Simulation summary

| Crystal | Case | Method | Remark | Transition level above valence band of monoclinic HfO2 (+1/0) [eV] |
|---|---|---|---|---|
| Si on Hf's site near the interface of monoclinic HfO2(001) on amorphous SiO2 | site bonded to 7 O atoms, 5.8 Å on the monoclinic HfO2 side of interface 1 | HISS | one site in one model; a metastable level in HSE06; its depth differs with its charge; the same calculation in HSE06 missed its lab check | 1.33 |